With r²SCAN on PBEsol geometries, we obtain for a random distribution of Zn on the Mo sublattice of Mo (molybdenum) (space group Im-3m) (12.0 per 100 lattice sites) an approximate percentage of the projected density of states at EF on Mo atoms of 97 % and an approximate percentage of the projected density of states at EF on Zn atoms of 3 %.
With r²SCAN on HSE06 geometries, we obtain for a hydrogen–tantalum defect pair (H_{i}–Ta_{Hf}) in ferroelectric orthorhombic hafnium(IV) oxide (charge -1, spin 1/2, about C1 symmetry, nucleus: O with 3 Hf at 2.05 to 2.14 Å and 1 Ta at 2.73 Å, 2.73 Å from the atom with the most spin) (remark: the electron may be partly the host's own) a ¹⁷O nuclear quadrupole coupling e²Qq/h of -1.22 MHz and a N↑ − N↓ in the atom's Voronoi cell of 0.011 electrons.
Calculations on a single Ru adatom at a B step (with a triangular microfacet), with Ni in every third site of its edge, of Ru(0001) with DFT-PBEsol (remark: functionals disagree on its spin; the added element's arrangement is assumed) yield a shortest distance to an Ru atom at the bottom of the step of 2.46 angstrom, a Bader net atomic charge at the bottom of the step of -0.07 e and a Hirshfeld local magnetic moment magnitude at the bottom of the step of 0.00 μB.
Calculations on a silicon–arsenic defect pair (Si_{i}–As_{Si}) in elemental silicon-I (net spin 0 μB at charge +1 and 1 μB at charge 0) with DFT-HSE06 (remark: it has rearranged away from the named sites; such values missed their lab check) yield an E_rel (q = +1, from the q = 0 geometry) of 0.30 eV and an E_rel (q = 0, from the q = +1 geometry) of 0.31 eV.